Relaxed structures from a DFT study of the reaction HCl* → Cl* + H* on Si-terminated MnP-type RhSi(011) (axes b < a < c) precovered with 15.2 F per nm²

They can include metastable forms and reference structures, such as a clean host or a free molecule. Learned potentials proposed many of the starting structures, and made any amorphous part.

A slab (F24Rh48Si48), relaxed in rev-vdW-DF2 with the first 48 atoms held:
120
Lattice="13.2151 0 0 -5.5688 11.9845 0 0 0 22.5" pbc="T T F"
Si 12.645 1.027 6
Si 5.431 1.414 6
Si 7.949 4.023 6
Si 0.735 4.41 6
Si 3.253 7.019 6
Si 9.255 7.406 6
Si -1.443 10.016 6
Si 4.559 10.403 6
Rh 10.353 0.718 6.726
Rh 1.421 2.201 6.726
Rh 5.657 3.714 6.726
Rh 9.94 5.197 6.726
Rh 0.961 6.71 6.726
Rh 5.244 8.194 6.726
Rh -3.735 9.707 6.726
Rh 0.548 11.19 6.726
Rh 3.475 0.243 6.992
Rh 7.711 1.756 6.992
Rh -1.221 3.239 6.992
Rh 3.015 4.752 6.992
Rh 7.298 6.235 6.992
Rh -1.681 7.748 6.992
Rh 2.602 9.231 6.992
Rh 6.838 10.744 6.992
Si 3.701 2.543 7.718
Si 9.702 2.93 7.718
Si -0.995 5.539 7.718
Si 5.006 5.926 7.718
Si 7.524 8.535 7.718
Si 0.31 8.922 7.718
Si 2.828 11.531 7.718
Si -4.386 11.918 7.718
Si 0.161 2.173 8.795
Si 6.162 2.559 8.795
Si 8.68 5.169 8.795
Si 1.466 5.556 8.795
Si 3.984 8.165 8.795
Si -3.23 8.552 8.795
Si -0.712 11.161 8.795
Si 5.289 11.548 8.795
Rh 6.848 0.35 9.521
Rh 11.084 1.863 9.521
Rh 2.152 3.346 9.521
Rh 6.388 4.859 9.521
Rh -2.544 6.343 9.521
Rh 1.692 7.856 9.521
Rh 5.975 9.339 9.521
Rh -3.004 10.852 9.521
Rh 4.231 1.404 9.736
Rh -0.973 8.917 9.729
Rh 7.556 11.896 9.719
Rh 8.456 2.94 9.803
Rh -0.475 4.374 9.754
Rh 3.731 5.911 9.765
Rh 8.066 7.404 9.795
Rh 3.374 10.407 9.823
Si -0.299 6.742 10.423
Si 5.798 7.091 10.447
Si 1.93 1.09 10.454
Si 4.42 3.737 10.54
Si 10.46 4.114 10.529
Si 8.271 9.728 10.49
Si 1.085 10.063 10.465
Si 9.12 0.741 10.554
Si 5.58 0.361 11.577
Si 11.684 0.692 11.633
Si 0.849 3.324 11.612
Si 9.33 6.412 11.649
Si 2.222 6.677 11.645
Si 6.97 3.696 11.659
Si -2.406 9.675 11.679
Si 4.653 9.394 11.751
Rh 3.296 0.026 12.102
Rh 11.775 2.996 12.136
Rh -1.806 7.399 12.125
Rh 6.716 10.438 12.137
Rh 7.547 1.389 12.247
Rh 2.862 4.437 12.166
Rh 7 5.984 12.162
Rh 2.329 8.953 12.181
Rh 0.271 5.597 12.305
Rh 4.449 7.133 12.306
Rh 0.829 1.173 12.427
Rh 8.846 8.65 12.406
Rh -0.102 10.192 12.397
Rh 4.9 2.474 12.456
Rh 9.191 4.27 12.541
Rh 4.176 11.633 12.468
Si 2.797 1.95 13.674
F 9.553 2.332 13.727
Si 1.242 11.63 13.749
F 2.32 3.451 14.243
F 6.045 5.029 14.222
Si 0.328 6.882 14.234
F 1.442 8.085 14.338
Si 7.437 10.694 14.348
F 11.78 2.69 14.418
Si 5.617 3.456 14.449
F 9.36 7.129 14.53
Si 4.859 7.667 14.531
F -1.039 7.763 14.461
F -4.353 9.904 14.546
F 2.482 10.851 14.454
F 0.232 0.259 14.637
Si 9.419 5.507 14.555
F 10.319 0.366 14.74
F 6.421 7.63 14.898
F 5.941 0.121 15.009
F 6.95 2.78 15.01
F 2.982 1.176 15.064
F -2.336 5.209 15.143
F 4.307 9.064 15.056
Si 10.606 1.886 15.255
F 4.104 6.57 15.413
F 0.535 6.053 15.57
F 6.615 10.317 15.648
F 4.631 3.532 15.69
F 8.362 5.136 15.674
F 9.519 2.682 16.084
F 11.573 1.474 16.462
